Simulation summary

Co_Ni (site 1 of 2) in Ni4ZnO8 [R-3m] (1 out of 8) was studied in HISS (remark: not the ground state), where its net spin magnetic moment per cell equals 3 Bohr magnetons and its largest atomic spin magnetic moment equals 1.754 Bohr magnetons.
Mg2OsRuO8 [P2] was studied in SOGGA (remark: doubtful: it includes the strain energy of another functional's geometry), where its energy of mixing ΔE_mix (reference states: MgRuO4 and MgOsO4, both in space group P2/c) equals -10.16 meV per atom.
Cd_Al (5-fold site) in Ba2MgAl3Ge4 [C222] (1 out of 9) was studied in SOGGA (remark: doubtful: it includes the strain energy of another functional's geometry), where its substitution energy equals 0.08 eV.
Within AM05, AlNb2W5 [Pm] is found to have a near-Fermi-level density of states (DOS, window half-width ≈ 0.4 eV) of 0.681 states/eV per atom.
Neutral Xe_i in W2N [P63/mmc] (W-rich limit, 24-atom supercell) was studied in DFT (PBEsol), where its E_f equals 17.12 eV.
Within DFT (PBEsol), Ru6Ta3Mo3Ni4 [Fmm2] is found to have a near-Fermi-level density of states (DOS, window half-width ≈ 0.4 eV) of 0.925 states/eV per atom and an energy of mixing ΔE_mix (reference states: Ru3Mo3Ni2 and Ru3Ta3Ni2, both in space group P4mm) of -24.86 meV per atom.
Ta2WCo5 [Pmmm] was studied in MS-B86bl, where its near-Fermi-level density of states (DOS, window half-width ≈ 0.4 eV) equals 0.877 states/eV per atom.
Within DFT (PBEsol), the (100) surface of La2AuCu [Pmn21] (9.3 Å film) is found to have a computed band-gap energy of 0.00 eV.